First-principles data

## Al$_3$AsSb$_2$(10$\bar{1}$0) surface [P6$_3$mc, #186], 7.3-Å-thick slab
hybrid DFT (HSE06) results
theoretical smallest direct gap: 1.502 eV

## RbLi2AcBi2(11-20) surface [P-3m1, #164], 9.8 Å film
HSE03 results
theoretical smallest direct gap: 0.924 eV

## InGaNAs(11$\bar{2}$0) surface [R3m, #160], 7.4-Å-thick slab
HISS results
theoretical smallest direct gap: 1.153 eV

## ordered In$_{0.2}$Al$_{0.8}$Sb [I$\bar{4}$, #82]
TASK results
theoretical smallest direct gap: 2.472 eV